{"formula": "Ba3As4O", "sg": "P21/c", "xc": "r2SCAN+rVV10 shifted to the HSE06 gap", "calculated onset above band gap [eV]": 0.07, "onset of direct absorption at 10 per μm [eV]": 1.73, "direct absorption at 589 nm [per μm]": 17, "efficiency of an ideal solar cell 0.5 μm thick by direct absorption [%]": 28.3}
{"formula": "Rb2Pa2S5", "sg": "Cmce", "xc": "r2SCAN+rVV10 shifted to the HSE06 gap", "calculated onset above band gap [eV]": 0.01, "onset of direct absorption at 10 per μm [eV]": 0.80, "direct absorption at 589 nm [per μm]": 5.0, "efficiency of an ideal solar cell 0.5 μm thick by direct absorption [%]": 24.6}
{"formula": "RhBr₃", "sg": "C2/m", "xc": "r2SCAN+rVV10 shifted to the HSE06 gap", "calculated onset above band gap [eV]": 0.20, "onset of direct absorption at 10 per μm [eV]": 2.88, "direct absorption at 589 nm [per μm]": 0.00, "efficiency of an ideal solar cell 0.5 μm thick by direct absorption [%]": 8.0}
{"formula": "In₂Te₅(II)", "xc": "r2SCAN+rVV10 shifted to the HSE06 gap", "calculated onset above band gap [eV]": 0.30, "onset of direct absorption at 10 per μm [eV]": 1.92, "direct absorption at 589 nm [per μm]": 27, "efficiency of an ideal solar cell 0.5 μm thick by direct absorption [%]": 23.2}
{"formula": "CsLaTeCl₂", "sg": "Cmcm", "xc": "r2SCAN+rVV10 shifted to the HSE06 gap", "calculated onset above band gap [eV]": 0.02, "onset of direct absorption at 10 per μm [eV]": 3.61, "direct absorption at 589 nm [per μm]": 5.2, "efficiency of an ideal solar cell 0.5 μm thick by direct absorption [%]": 24.7}
{"formula": "Tl₃Pm₂AcTe₆", "sg": "C2/m", "xc": "r2SCAN+rVV10 shifted to the HSE06 gap", "remark": "4f levels left out", "calculated onset above band gap [eV]": 1.11, "onset of direct absorption at 10 per μm [eV]": 2.85, "direct absorption at 589 nm [per μm]": 0.019, "efficiency of an ideal solar cell 0.5 μm thick by direct absorption [%]": 7.3}
{"formula": "Li₂AgUCl₈", "sg": "P1̄", "xc": "r2SCAN+U shifted to the HSE06 gap", "calculated onset above band gap [eV]": 0.07, "onset of direct absorption at 10 per μm [eV]": 2.28, "direct absorption at 589 nm [per μm]": 0.00, "efficiency of an ideal solar cell 0.5 μm thick by direct absorption [%]": 14.7}
{"formula": "double perovskite Sr₂GdRuO₆", "xc": "r2SCAN shifted to the HSE06 gap", "calculated onset above band gap [eV]": 0.57, "onset of direct absorption at 10 per μm [eV]": 3.07, "direct absorption at 589 nm [per μm]": 0.00, "efficiency of an ideal solar cell 0.5 μm thick by direct absorption [%]": 5.5}